Al0.67Sc0.33N in the flat-layer P6_3/mmc-type hexagonal structure (planarity imposed), 12.5% of cation sites occupied by Y, zero stress, one Al26Sc16Y6N48 special quasirandom structure (SQS) | HSE06 on r2SCAN+rVV10 geometries (remark: this method missed its lab check) | computed band-gap energy (counting any defect levels) 2.2 eV